## O vacancy in the near-interface region of the SiO2/4H-SiC stack with polar interfaces, model 3, 3.8 Å into the amorphous SiO2 from interface 1, the Si face, (0001), of 4H-SiC against SiO2, at a site bonded to 2 Si, Fermi level at the VBM of 4H-SiC, against O2 molecules
r2SCAN results
remark: one site in one model; not checked against measurements
formation energy (charge 0): 5.74 eV

## O2 interstitial in amorphous In-Ga oxide with a cation ratio of In:Ga = 1:5, relative to O2 gas with EF at the conduction band minimum, for a void-adjacent site whose q = 0 configuration is triplet O2 with neither O metal-bound
DD-PBE0 results
remark: a learned potential made the glass; not checked against measurements, and a related check on crystals missed; without dispersion; one site in one model
formation energy (charge 0): 0.64 eV
formation energy (charge -1): -1.05 eV
formation energy (charge -2): -2.18 eV

## cyclic adsorbate cyclo[CCCHCHCHCH] on a Rh(100) slab
r²SCAN+rVV10//rev-vdW-DF2 results
remark: the same calculation in rev-vdW-DF2 missed its lab check
formation energy (against CH4(g) and H2(g)): 5.99 eV

## AlF2 on the mixed aluminum/ruthenium-terminated RuAl (110) surface
rev-vdW-DF2 results
remark: this method missed its lab check
formation energy (against Al(s), HF(g) and H2(g)): -4.10 eV

## CH2OH on the (111) surface of iridium precovered with 3.9 CO species per nm², A = 1.03 nm²
r²SCAN+rVV10//rev-vdW-DF2 results
remark: the same calculation in rev-vdW-DF2 missed its lab check on clean surfaces
formation energy (against CH4(g), H2O(g) and H2(g)): 0.83 eV
change in adsorption energy from the clean surface (positive if weaker): 0.15 eV

## adsorbed NH2NH on chd-precovered (1.2 nm⁻²) Ru(10-15), 1.69 nm² cell, chd: 1,3-cyclohexadiene
optB88-vdW//rev-vdW-DF2 results
remark: the same calculation in rev-vdW-DF2 missed its lab check on clean surfaces
formation energy (against NH3(g) and H2(g)): 0.13 eV

## AlH(CH3) adsorbed on (111)-oriented, Al/Sc-terminated Al3Sc after prior adsorption of 8.6 Br atoms per nm², A = 1.16 nm²
rev-vdW-DF2 results
remark: this method missed its lab check on clean surfaces; an adsorbed state may be short-lived
formation energy (against Al(s) and CH4(g)): 0.46 eV
change in adsorption energy from the clean surface (positive if weaker): 0.78 eV

## adsorbed MoO(OH)Br2 on Si-terminated Mo5Si3(110)
RPBE//rev-vdW-DF2 results
remark: the same calculation in rev-vdW-DF2 missed its lab check; some starts fell apart, so it may be short-lived
formation energy (against Mo(s), HBr(g), H2O(g) and H2(g)): -2.61 eV

## O at an interstitial site in low-density amorphous InGaZnO4, ρ = 5.53 g cm⁻³, at a site where it rests at charge 0 as a peroxide ion, with O bonded to Zn at 1.89 Å, In at 2.10 Å, and O bonded to Ga at 1.88 Å, Zn at 2.13 Å, Fermi level at the conduction band minimum, against ½O2
DD-PBE0 results
remark: a learned potential made the glass; not checked against measurements, and a related check on crystals missed; a single hole may be bound too weakly; one site in one model
formation energy (charge -1): -0.19 eV

## In on Hf's site near the interface of amorphous HfO2 on amorphous InGaZn4O7, 2.0 Å into the amorphous HfO2 from interface 2, at a site bonded to 8 O, Fermi level at the VBM of amorphous InGaZn4O7, against tetragonal In and hcp Hf
HSE06 results
remark: one site in one model; includes a wider rearrangement of the stack; not converged with the cell's size; a hybrid's energy for a metal is a doubtful reference; not checked against measurements
formation energy (charge 0): 7.57 eV

## adsorbed SiH3 on the Si-terminated (110) surface of Mo3Si at a preadsorbed Si coverage of 14.8 atoms nm⁻², A = 1.35 nm²
optB88-vdW//rev-vdW-DF2 results
remark: the same calculation in rev-vdW-DF2 missed its lab check on clean surfaces; the surface itself rearranges; the layer has a lower arrangement that the search missed
formation energy (against SiH4(g) and H2(g)): -0.55 eV
change in adsorption energy from the clean surface (positive if weaker): 0.43 eV

## atomic Al adsorbed on Al/Co-terminated CoAl(110) precovered with 7.7 Al(CH3) per nm², 0.91 nm² cell
optB88-vdW//rev-vdW-DF2 results
remark: the same calculation in rev-vdW-DF2 missed its lab check on clean surfaces
formation energy (against Al(s)): 0.23 eV
change in adsorption energy from the clean surface (positive if weaker): 0.83 eV

## atomic H on NbSi2(10-12), Si termination, precovered by 11.7 H per nm², A = 1.53 nm²
optB88-vdW//rev-vdW-DF2 results
remark: the same calculation in rev-vdW-DF2 missed its lab check on clean surfaces
formation energy (against H2(g)): 0.06 eV
change in adsorption energy from the clean surface (positive if weaker): 0.49 eV

## one N atom replacing one O atom in amorphous In-Ga-Zn oxide (In:Ga:Zn atomic ratio 3:1:1), O site originally coordinated by Zn (1.92 Å) and two In (2.06, 2.08 Å), EF at the CBM, referenced to ½N2 and ½O2
r2SCAN results
remark: a learned potential made the glass; not checked against measurements, and a related check on crystals missed; one site in one model; includes a lasting rearrangement of the glass
formation energy (charge +1): 4.73 eV

## interstitial H near the interfaces of the Hf0.5Zr0.5O2/SiO2/Si(001) structure, 0.7 Å into the amorphous SiO2 from interface 2, the first interface of SiO2 with Hf0.5Zr0.5O2, bonded to 1 O at charge +1, bonded to 1 Hf + 1 Zr at charge -1, Fermi level at the VBM of Si, against H2 molecules
r2SCAN results
remark: one site in one model; its depth differs with its charge; not checked against measurements
formation energy (charge -1): 0.53 eV

## aluminum vacancy near the interface of (0001)-oriented Al0.25Ga0.75N with Al2O3, 0.8 Å into the Al0.25Ga0.75N from interface 1, the Ga face, (0001), of Al0.25Ga0.75N against Al2O3, at a site bonded to 3 N + 1 O, Fermi level at the VBM of Al0.25Ga0.75N, against fcc Al
HSE06 results
remark: one site in one model; the defect moves or rebonds away from this site; includes a wider rearrangement of the stack; not converged with the cell's size; a hybrid's energy for a metal is a doubtful reference; not checked against measurements
formation energy (charge +4): 3.55 eV
formation energy (charge +3): 3.82 eV

## atomic O coadsorbed with 1.8 preadsorbed CH2CHCHCH2 per nm² on Mo(110), A = 1.12 nm²
r²SCAN+rVV10//rev-vdW-DF2 results
remark: the same calculation in rev-vdW-DF2 missed its lab check on clean surfaces; the layer has a lower arrangement that the search missed
formation energy (against H2O(g) and H2(g)): -2.08 eV
change in adsorption energy from the clean surface (positive if weaker): -0.16 eV

## H atom in an interstitial position near the boundary between orthorhombic HfO2(100) and amorphous SiO2, 1.0 Å into the amorphous SiO2 from interface 2, bonded to 1 O at charge +1, bonded to 1 Hf + 1 Si at charge -1, Fermi level at the VBM of orthorhombic HfO2, against H2 molecules
r2SCAN results
remark: one site in one model; the H stays a proton, with its electrons on the stack's own atoms; not checked against measurements
formation energy (charge 0): 1.10 eV

## Al(iPr-amd)I adsorbed on Al/Cu-terminated η2-CuAl(001) (axes b < c < a), iPr-amd: N,N'-diisopropylacetamidinate
rev-vdW-DF2 results
remark: this method missed its lab check
formation energy (against Al(s), CH4(g), NH3(g), HI(g) and H2(g)): 2.69 eV

## interstitial germanium near the interface of a HfO2/SiO2 stack on Si0.75Ge0.25(001) strained to the Si lattice, 0.9 Å into the Si0.75Ge0.25 from interface 4, the lower (001) face of Si0.75Ge0.25 against SiO2, bonded to 3 O at charge +2, bonded to 2 Si at charge -1, Fermi level at the VBM of Si0.75Ge0.25, against Ge
HISS results
remark: one site in one model; not checked against measurements
formation energy (charge +1): 2.22 eV
formation energy (charge 0): 2.25 eV
formation energy (charge -1): 4.19 eV

## Cl_i in a-In-Ga-O (In:Ga = 1:1), where at charge -1 it settles as chloride, Cl forming 2.43 Å and 2.95 Å bonds to In, Fermi level at the bottom of the conduction band, ½Cl2 as the reference state
HISS results
remark: a learned potential made the glass; not checked against measurements; one site in one model
formation energy (charge -1): -1.38 eV

## TaCl adsorbate on Al-terminated Al3Ta(110) bearing 2.9 I atoms nm⁻², A = 1.4 nm²
rev-vdW-DF2 results
remark: this method missed its lab check on clean surfaces; an adsorbed state may be short-lived
formation energy (against Ta(s), HCl(g) and H2(g)): -0.71 eV
change in adsorption energy from the clean surface (positive if weaker): -0.52 eV

## interstitial H near the a-La2O3/a-HfO2 interface, on the a-La2O3 side, 0.1 Å from interface 1, bonds: 1 O at charge +1, 1 Hf and 2 La at charge -1, Fermi level at the valence band maximum of a-La2O3, chemical potential from H2 molecules
HISS results
remark: one site in one model; the H stays a proton, with its electrons on the stack's own atoms; not checked against measurements
formation energy (charge 0): 1.29 eV

## AlHCl adsorbed on Al/Cu-terminated θ-CuAl2(101)
RPBE//rev-vdW-DF2 results
remark: the same calculation in rev-vdW-DF2 missed its lab check
formation energy (against Al(s) and HCl(g)): -1.26 eV